Calculated properties

formula, symmetry, case, functional, result
cubic MgO, "Fm3̄m, no. 225", "B(Mg)-Ga(Mg) associate, Cs-symmetric defect, net charge 0", r²SCAN, mean distance from B to 2 O neighbours (for the defect's B) 1.381 Å; net spin moment 0 μB
hafnon (HfSiO₄), -, "B(Si)-Si(Hf) associate, Cs-symmetric defect, net charge -1", r²SCAN, "mean distance from B to 2 O neighbours (for the defect's B, 96-site cell, one k-point) 1.447 Å; net spin moment 0 μB"